Simulation summary

InP, beryllium-on-indium substitution adjacent to an oxygen-on-phosphorus substitution, charge 0, C3v symmetry, local vibrational mode: the 2nd highest of 8, 2-fold degenerate by r2SCAN meta-GGA => Δω_harm (¹⁶O → ¹⁸O at the defect O) -21.5 cm^-1
rutile TiO2 (P42/mnm, No. 136), zinc-on-titanium substitution, M_tot = 1 μ_B at q = -1, M_tot = 0 μ_B at q = -2 by DD-r2SCAN (remark: one charge is never the lowest (negative U); depends on the cell's size; such values missed their lab check) => Eem^vert (e⁻ capture, initial q = -1) 1.62 eV
tetragonal MoSi2 (I4/mmm, No. 139), yttrium-on-silicon substitution, chemical potentials bounded by the elemental phases or spontaneous vacancy formation, competing compounds not considered by r2SCAN meta-GGA (remark: not checked against measurements; may not be converged with the cell's size) => heat of solution of bulk yttrium at the Mo-rich limit 2.44 eV, heat of solution of bulk yttrium at the Si-rich limit 3.14 eV
amorphous Ga-Zn oxide (Ga:Zn = 5:1), O atom (bonded to 2 Ga and 1 Zn at 1.84 to 2.06 Å), defect-free, quenched sample 3 by r2SCAN meta-GGA (remark: such values missed their lab check; a learned potential made the glass) => C_Q(¹⁷O) 5.09 MHz, asymmetry parameter η of the electric field gradient tensor 0.83
non-crystalline In-Zn oxide of metal composition In:Zn = 1:2, In atom (bonded to 5 O at 2.04 to 2.47 Å), quenched structure 4, no defects by r2SCAN meta-GGA (remark: such values missed their lab check, which had only other elements; a learned potential made the glass) => nuclear quadrupole interaction constant C_Q(¹¹⁵In) 187 MHz, asymmetry parameter η of the electric field gradient tensor 0.78
monoclinic (P21/c) HfO2 with Ca on 6.25% of the cation sites and Ta on 12.5% of the cation sites, stress-free, one quasi-random Hf26Ta4Ca2O64 cell by r2SCAN+rVV10 (remark: not checked against measurements) => shortest edge length of the pseudo-cubic unit cell 5.092 Å, intermediate-length cell edge in the pseudocubic setting 5.184 Å, longest pseudocubic lattice parameter 5.253 Å
Cl_O in amorphous In-Ga-Zn-O (In:Ga:Zn = 2:1:1) by HSE06 hybrid DFT (remark: a learned potential made the glass; not checked against measurements; the sites that gave a value needn't be typical) => standard deviation over sites of the Fermi level, counted upwards from the conduction band minimum, at which the ion takes two electrons and parts into a neutral O vacancy and a distant ion (charge +1) 0.27 eV
bare Ir(111) surface, C atom (in C8H13Pt; bonded to H, 2 C and Pt; one of 2 alike) of the adsorbed product of the step Pt(MeCp)Me3 → Pt(MeCp)Me2* + Me*, 0.98 nm⁻² coverage by r2SCAN ΔSCF on r2SCAN+rVV10 geometries (remark: not checked against measurements; the product may have lower forms) => core-level C 1s binding-energy shift (relative to C bonded to H, 2 C and Pt in gaseous Pt(MeCp)Me3, C-C 1.43 Å, C-Pt 2.33 Å, after adding the adsorbate-free surface's work function) -0.35 eV, initial-state part of the C 1s shift (relative to C bonded to H, 2 C and Pt in gaseous Pt(MeCp)Me3, C-C 1.43 Å, C-Pt 2.33 Å, after adding the adsorbate-free surface's work function) 1.77 eV, final-state (screening) part of the C 1s shift (relative to C bonded to H, 2 C and Pt in gaseous Pt(MeCp)Me3, C-C 1.43 Å, C-Pt 2.33 Å, after adding the adsorbate-free surface's work function) -2.12 eV